{"compound": "CrF6K2Li", "space_group": "Fm-3m, no. 225", "system": "Na substitutional on K, 1 in 8", "method": "LMBJ", "total spin moment ms of the cell [μB]": 12, "maximum site-projected spin moment [μB]": 2.716}
{"compound": "BPd2(010) surface", "space_group": "Pnnm, no. 58", "system": "5.1 Å film", "method": "optB88-vdW", "remark": "doubtful: it includes the strain energy of another functional's geometry", "surface energy γ [J/m2]": 1.85}
{"compound": "B19 MoRh(100) surface", "system": "11.0 Å film", "method": "HSE03", "remark": "doubtful: it includes the strain energy of another functional's geometry", "surface energy γ [J/m2]": 2.55}
{"compound": "Cr2F8MnZn(100) surface", "space_group": "C2/m, no. 12", "system": "6.8 Å film", "method": "DFT (r2SCAN)", "remark": "not the ground state", "ionisation energy [eV]": 3.12}